TiHf2N (Immm, no. 71); r2SCAN+SOC; density of states within about 0.2 eV of the Fermi level 0.501 states/eV per atom; mean Fermi velocity 3.685 10⁵ m/s
RhNi4Al5 (P4/mmm), (101) surface, 8.5 Å film; HSE03; density of states within about 0.2 eV of the Fermi level 0.302 states/eV per atom
InCuY4 (010) (P21/m, no. 11), film 13.9 angstroms in thickness; r2SCAN; density of states within about 0.2 eV of the Fermi level 1.046 states/eV per atom
TiTe (Pnma), (110) surface, 9.7 Å film; r2SCAN; density of states within about 0.2 eV of the Fermi level 0.835 states/eV per atom
SnGa2Co2 (P-3m1, no. 164); HSE06; density of states within about 0.2 eV of the Fermi level 0.473 states/eV per atom
UOs2 (P63/mmc), (10-10) surface, 14.0 Å film; HSE06; density of states within about 0.2 eV of the Fermi level 1.034 states/eV per atom
TiRu2Ge (Fm-3m), (110) surface, 10.6 Å film; PBEsol; density of states within about 0.2 eV of the Fermi level 0.489 states/eV per atom
Rb, (001)-oriented film, thickness ~11 Å, In replacing the outermost Rb atoms; PBEsol (remark: doubtful); density of states within about 0.2 eV of the Fermi level 1.020 states/eV per atom
Cu2AsSe2S (Cmc21), (010) surface, 7.3 Å film; r2SCAN+rVV10; density of states within about 0.2 eV of the Fermi level 0.563 states/eV per atom
Zr2PtGe (P21/m), (010) surface, 5.9 Å film; MS0; density of states within about 0.2 eV of the Fermi level 0.830 states/eV per atom
Nb2HfSb (001) (Cmcm, no. 63), film 7.1 angstroms in thickness; HSE06; density of states within about 0.2 eV of the Fermi level 0.635 states/eV per atom
Al3Ag (110) (P4/nmm, no. 129), film 4.1 angstroms in thickness; HSE06; density of states within about 0.2 eV of the Fermi level 0.387 states/eV per atom
Al2Ru3B2 (100) (Cmmm, no. 65), film 7.6 angstroms in thickness; HSE06; density of states within about 0.2 eV of the Fermi level 0.295 states/eV per atom
Ni2ScLaSi2 (11-20) (P-3m1, no. 164), film 4.1 angstroms in thickness; HSE06; density of states within about 0.2 eV of the Fermi level 0.463 states/eV per atom
CoFe4 (010) (Fmmm, no. 69), film 7.9 angstroms in thickness; r2SCAN; density of states within about 0.2 eV of the Fermi level 0.731 states/eV per atom; spin polarisation near the Fermi level -61.87 %; largest spin moment on one atom 3.027 μB
NiPtW (I4mm, no. 107); PBEsol; density of states within about 0.2 eV of the Fermi level 0.860 states/eV per atom; mean Fermi velocity 3.861 10⁵ m/s